DFT results

| Formula | Symmetry | Case | Theory | d(V–P) for the 4 closest P atoms [Å] | k_stretch(V–P) for the 4 nearest P atoms [eV/Å²] |
|---|---|---|---|---|---|
| cubic InP | F4̄3m, no. 216 | substitutional vanadium on the In site, charge-neutral, N↑ − N↓ = 2 | PBEsol | 2.37 | 6.4 |